Computed values

* Al7BN8 in Cm, Ca on Al's site, an ordered alloy, on the 4b site with 4 N neighbours at a mean 1.90 Å: r²SCAN (remark: this charge state isn't settled) m_loc(Ca), q = +2, PAW-sphere projection 0.04 μ_B